First-principles data

DFT-r2SCAN gives MgO₆Pt₂Rh (space group Cmmm) a μ_0M of 0.039 T and a spin polarization ratio at the Fermi level of -88 %. GW (G0W0 from r2SCAN) gives CaF₆GaLi (space group P-31c) a calculated direct band gap of 11.84 eV, a quasi-particle pole strength at the valence band top of 0.81, a Z_CBM of 0.89, a calculated E_g (with SOC) of 11.76 eV and a calculated direct band gap with SOC of 11.83 eV.